Simulation summary

[LAK on r2SCAN geometries] reduced-density amorphous InGaZnO4 (ρ = 4.75 g cm⁻³), Ga atom (bonded to 4 O; 3.49 Å from the defect) at an O vacancy holding one H (charge +1; as H on metal; the missing O was bonded to 2 In, 1 Ga and 1 Zn; nearest metals Ga at 2.0 Å, In at 2.0 Å, In at 2.5 Å, Zn at 2.8 Å and Zn at 3.5 Å) (remark: such values missed their lab check; a learned potential made the glass): ⁷¹Ga quadrupolar coupling constant C_Q = -18.8 MHz